the gas-phase reaction In(iPr-amd)3 + H2O → In(OH)(iPr-amd)2 + HiPr-amd, iPr-amd: N,N'-diisopropylacetamidinato by transition-state theory on r2SCAN-D4//PBE0-D3(BJ) (remark: not checked against measurements; the saddle lies below the separated products; the barrier from the reactants' complex may be much higher) => log10 of the rate per molecule in s⁻¹ at a co-reactant partial pressure of 100 Pa and 200 °C 2.0, log10 of the rate per molecule in s⁻¹ at a co-reactant partial pressure of 100 Pa and 300 °C 2.0, log10 of the rate per molecule in s⁻¹ at a co-reactant partial pressure of 100 Pa and 400 °C 2.0